{"compound": "Pt6NiZn2", "space_group": "Fmmm", "method": "PBEsol", "compression modulus [GPa]": 243}
{"compound": "rhombohedral hafnium disulfide (HfS2)", "space_group": "R-3m", "method": "mTASK", "orientationally averaged effective hole mass (harmonic average) [mₑ]": 0.422}
{"compound": "hexagonal intermetallic Nb3MoCo3", "space_group": "P6mm", "method": "HSE06", "average volume per atom [A^3/atom]": 13.9}
{"compound": "Cd4Hg2S5Se", "space_group": "P3m1", "method": "r²SCAN", "unit-cell edge length a [Å]": 4.209, "unit cell dimension c [Å]": 20.57}
{"compound": "trigonal Pb2CdSeTe2 (11-20) surface", "space_group": "P3m1", "system": "8.7 Å thick film", "method": "MS1", "conduction band minimum below the vacuum level [eV]": 3.85}
{"compound": "tetragonal intermetallic Ti8NiIrCo2", "space_group": "I4/mmm", "method": "PET-OMat-S (machine-learned potential)", "isotropic aggregate V_S [km s⁻¹]": 2.987, "Debye temperature from elastic constants [K]": 406.1}
{"compound": "MoRuNi", "space_group": "P21/m", "system": "(010) surface, 10.6 Å film", "method": "r²SCAN", "surface energy per unit area [J/m²]": 2.64}
{"compound": "monoclinic Co2Hf3Si4 (cobalt hafnium silicide)", "space_group": "C2/m", "method": "r²SCAN", "unit-cell edge length a [Å]": 9.818, "b-axis length [Å]": 3.853, "unit cell dimension c [Å]": 7.425, "crystal density [g/cm3]": 9.537, "mean nearest-neighbour (NN) spacing [Å]": 2.396, "β angle of the conventional unit cell [°]": 108.4}
{"compound": "rhombohedral Ti2SbS", "space_group": "R3m", "method": "r²SCAN", "unit-cell edge length a [Å]": 3.566, "unit cell dimension c [Å]": 19.36}
{"compound": "tetragonal Cs2IrClBr5", "space_group": "I4mm", "method": "MACE-MPA-0 (machine-learned potential)", "frequency of the lowest Γ-point optical mode (negative values denote imaginary frequencies) [1/cm]": 29.63}
{"compound": "monoclinic BeSnPAs", "space_group": "Cc", "system": "Al substitutional on Be, 1 of 8 replaced", "method": "r²SCAN", "unit-cell edge length a [Å]": 7.852, "b-axis length [Å]": 7.883, "unit cell dimension c [Å]": 6.758, "doped-site bond distance d_avg, averaged over the 4 nearest neighbours [Å]": 2.399, "relative variation of the volume per atom [%]": 1.855}
{"compound": "rhombohedral Na2TaBiO6 (sodium tantalum bismuth oxide)", "space_group": "R3", "method": "LDA", "remark": "doubtful: it includes the strain energy of another functional's geometry", "E_f [eV atom⁻¹]": -2.17}
{"compound": "Hf2ZrVSe8", "space_group": "P2/m", "system": "neutral Hf vacancy (site 1 of 2), 24-atom cell", "method": "vdW-DF", "density of states N(E) averaged over approximately E_F ± 0.4 eV [states/eV per atom]": 0.478, "net spin magnetization integrated over the cell [Bohr magnetons]": 0.023, "largest local magnetic moment (spin contribution) [Bohr magnetons]": 0.458}
{"compound": "Co2Ge", "space_group": "Pnma", "system": "(100) surface, 9.9 Å film", "method": "r²SCAN", "work function Φ [eV]": 4.56}
{"compound": "orthorhombic intermetallic TaNb2 (010) surface", "space_group": "Cmmm", "system": "6.9 Å thick film", "method": "r²SCAN+SOC", "surface energy per unit area [J/m²]": 2.45}
{"compound": "tetragonal LiZn2GaSe4 (lithium zinc gallium selenide)", "space_group": "I-42m", "method": "PBEsol+U", "average volume per atom [A^3/atom]": 22.2}
{"compound": "tetragonal Ti6C2O (001) surface", "space_group": "P4_2/mnm", "system": "9.2 Å thick film", "method": "HSE06", "remark": "doubtful: it includes the strain energy of another functional's geometry", "surface energy per unit area [J/m²]": 3.36}
{"compound": "Mo2S2SeTe", "system": "Br substituting for Se in a sheet, 1 in 6", "method": "HISS", "net spin magnetization integrated over the cell [Bohr magnetons]": 1, "largest local magnetic moment (spin contribution) [Bohr magnetons]": 0.758}
{"compound": "tetragonal ZrCuGe (zirconium copper germanide)", "space_group": "P4/nmm", "system": "(001) surface plane, 6.7 Å thick film", "method": "r²SCAN", "surface energy per unit area [J/m²]": 2.01}
{"compound": "Hf2Si", "space_group": "P-62m", "system": "(10-10) surface, 12.5 Å film", "method": "vdW-DF2", "density of states N(E) averaged over approximately E_F ± 0.2 eV [states/eV per atom]": 0.773}
{"compound": "Cs2SnCl4Br2", "space_group": "I4/mmm", "system": "(100) surface, 7.5 Å film", "method": "LDA", "ionisation energy [eV]": 6.91}
{"compound": "Pt5S4Se3Te3", "space_group": "P1", "system": "P substituting for S (site 4 of 4), 1 in 8", "method": "r²SCAN+D3(BJ)", "density of states N(E) averaged over approximately E_F ± 0.4 eV [states/eV per atom]": 0.213}
{"compound": "rhombohedral ZIS (ZnIn2S4)", "space_group": "R3m", "system": "freestanding sheet, 2 layers thick", "method": "rVV10", "remark": "doubtful", "work function Φ [eV]": 4.12}
{"compound": "monoclinic K2Sn3Te5 (potassium tin telluride)", "space_group": "C2/m", "method": "SevenNet-l3i5+D3(BJ) (machine-learned potential)", "frequency of the lowest Γ-point optical mode (negative values denote imaginary frequencies) [1/cm]": 18.25}
{"compound": "orthorhombic Cu3NiTe2Se2", "space_group": "Cmm2", "method": "MACE-MPA-0 (machine-learned potential)", "isotropic aggregate V_S [km s⁻¹]": 1.094, "Debye temperature from elastic constants [K]": 127.7}
{"compound": "tetragonal intermetallic Ru2AuAl3 (110) surface", "space_group": "P4/mmm", "system": "6.5 Å thick film", "method": "LDA", "remark": "doubtful: it includes the strain energy of another functional's geometry", "surface energy per unit area [J/m²]": 2.10}
{"compound": "tetragonal intermetallic YTi2Co3", "space_group": "P4/mmm", "method": "r²SCAN", "average volume per atom [A^3/atom]": 14.5}
{"compound": "hexagonal intermetallic Zr5AgIn3", "space_group": "P6_3/mcm", "system": "neutral Zr vacancy (14-fold site), vs. pure elements, 36 atoms/cell", "method": "r²SCAN+SOC", "E_f [eV]": 2.52}
{"compound": "half-Heusler lithium zinc arsenide (110) surface", "system": "12.5 Å thick film", "method": "PBEsol", "ionisation energy [eV]": 3.96}
{"compound": "1T-palladium ditelluride", "system": "Au substitutional on Pd, 1 of 9 replaced", "method": "r²SCAN", "unit-cell edge length a [Å]": 4.082, "unit cell dimension c [Å]": 5.227, "doped-site bond distance d_avg, averaged over the 6 nearest neighbours [Å]": 2.821, "relative variation of the volume per atom [%]": 0.730}
{"compound": "ZnSnO3", "space_group": "R3m", "system": "sheet, 3 layers", "method": "rev-vdW-DF2", "cleavage energy [J/m²]": 0.45}
{"compound": "orthorhombic TaVGe (tantalum vanadium germanide)", "space_group": "Pnma", "system": "(010) surface plane, 5.1 Å thick film", "method": "MACE-MPA-0 (machine-learned potential)", "surface energy per unit area [J/m²]": 2.23}